Calculated properties

[GGA-PBEsol] Be/Sn co-substituted wurtzite AlN with cation-site fractions of 16.7% Be and 16.7% Sn, zero stress, one Al₃₂Be₈Sn₈N₄₈ SQS supercell, coherent switching path through the planar layered-hexagonal structure (remark: the same calculation in r2SCAN+rVV10 missed its lab check; real films switch at far lower fields): ideal coercive field from the steepest point of the switching energy profile, forward = 26.2 MV/cm, intrinsic Ec from the steepest slope of the path (backward) = 25.2 MV/cm
[r2SCAN+rVV10//rev-vdW-DF2] Si/Ti-terminated Ti₅Si₃(0001) with adsorbed cyclo-CCCHCHCH (remark: the same calculation in rev-vdW-DF2 missed its lab check; run without spin, with rev-vdW-DF2's change with spin added; the program warned about an electronic state): reaction energy of formation from gaseous CH₄ and gaseous H₂ = 4.60 eV
[r²SCAN] cubic Cu (Fm-3m), Mn-Ti complex formed by replacing two Cu atoms with one Mn and one Ti, supercell with 108 lattice sites (remark: not checked against measurements; only an order of magnitude, with no vibrational entropy): log10 of the equilibrium association constant K = [XY]/([X][Y]) in dilute solution at 100 °C (pair and free-solute concentrations per host atom) = 1.9, log10 of the equilibrium association constant K = [XY]/([X][Y]) in dilute solution at 400 °C (pair and free-solute concentrations per host atom) = 1.7
[DD-r2SCAN] Ge, pair made of aluminum on a lattice site and aluminum on a lattice site, N↑ − N↓ equivalent to 1 μB at q = -1 and 0 μB at q = -2 (remark: the pair isn't bound at some charges; the carrier changes its orbital on the way; such barriers missed their lab check, and real ones can be far lower): classical electron-capture energy barrier from the crossing of the configuration-coordinate curves, initial charge -1 = 0.08 eV
[ωB97M-V/SMD//B3LYP-D4] third transition state for cleavage of the Mo–O bond in the MoO₃ cluster model MoO₂(OH)-OMoO₂OH by H₂PO₄⁻ in aqueous solution, 3 further explicit waters, etchant at 1 mol/L, a path on which the metal first binds the new group; at this point: Mo-O breaks: Wiberg bond index (WBI) for the Mo-O bond to the departing group = 0.03, intrinsic atomic orbital partial charge on the central molybdenum atom = 1.91 e, leaving O atom charge (IAO) = -0.84 e
[r2SCAN+rVV10] clean h-La₂O₃(0001), reaction LaCl3(PMe3)* + 3 H* (on O) → La vacancy holding 3 H + LaCl3(PMe3)(g) at a top La atom (originally bonded to 6 O), 1.20 nm² slab cell (remark: not checked against measurements; a state may be metastable): desorption energy of the volatile etch product = 4.66 eV
[binary-encounter-Bethe (BEB) theory on G0W0 levels//ωB97X-D3(BJ)] gaseous Fe(cod), name: (1,5-cyclooctadiene)iron (remark: not checked against measurements; spin-contaminated): maximum total electron ionization cross section σ_max = 27.6 Å², electron ionization (EI) cross-section peak energy = 74 eV
[rev-vdW-DF2] Rh(CH₂CHCH₂)(CO)₂* dissociation to Rh(CH₂CHCH)(CO)₂* and H* on the Al/Rh-terminated RhAl(110) surface at a preadsorbed CH₃CH(CH₂)CH₃ coverage of 2.0 nm⁻², slab cell with a surface area of 1.01 nm² (remark: this method missed its lab check on clean surfaces' barriers; the barrier may be too high, as the path starts above the reactants' lowest state): transition-state energy referenced to the vapor-phase reactant = -2.11 eV, transition-state destabilisation relative to the clean surface, both energies referenced to the gas (positive = less stable) = -0.25 eV
[harmonic transition-state theory on RPBE//rev-vdW-DF2] the reaction H2* → 2 H* on Si-terminated C54-TiSi2(111) precovered with 10.3 Cl per nm², 1.36 nm² cell (remark: the surface itself rearranges; the layer rearranges into a lower form than its reference; an adsorbed state may be short-lived; the layer has a lower arrangement that the search missed; the barrier may be far too high, as the path may not begin at the reactant's lowest pose; counts from the reactant's rearranged layer; the top may be too high, as its layer is in a higher form than the reactant's; may include a further rebuilding of the surface): lg(k_fwd/s⁻¹) at 200 °C = 3.5, lg(k_fwd/s⁻¹) at 300 °C = 4.6, lg(k_fwd/s⁻¹) at 400 °C = 5.3
[r2SCAN+rVV10] Al-doped tetragonal (P42/nmc) Hf₀.₇₅Zr₀.₂₅O₂ with Al on 6.25% of cation sites and compensating vacancies on 1.56% of O sites, relaxed lattice parameters and positions (zero stress), one Hf₂₃Zr₇Al₂O₆₃ SQS, no configurational averaging (remark: not checked against measurements; the tetragonal cell is distorted, and is tetragonal only on average; the cell is held, and may deform if free): ⟨ε∞⟩ = 4.71
[B3LYP-D4/C-PCM] third transition state in the aqueous cleavage of the Si-Si bond of Si(NH2)3-SiH3 (a cluster model of silicon-rich nitride) by F⁻, 3 further explicit waters, etchant at 1 mol/L, associative path; at this point: H transfer: Si–Si distance to the leaving group = 4.729 Å, absolute value of the imaginary frequency = 1405 1/cm
[r2SCAN ΔSCF] amorphous indium gallium zinc oxide with an atomic ratio of In:Ga:Zn = 4:1:1, In atom (neighbours O at 2.07, 2.11, 2.18 and 2.21 Å; H at 1.98 Å; nearest metal In at 3.26 Å; 1.98 Å from the defect) at an O vacancy holding one H (charge -1; as H on metal; the missing O was bonded to 4 In; nearest metals In at 1.8 Å, In at 2.1 Å, In at 2.5 Å, In at 2.5 Å and Ga at 3.4 Å) (remark: not checked against measurements; a learned potential made the glass; it may ionize in a larger cell; metals trap two of the electrons, and in HSE06 such forms are almost never as stable as charge +1; without the cell's charged background, about 0.2 eV higher per unit of positive charge): In 3d BE shift vs. mean In BE of the defect-free film = 0.25 eV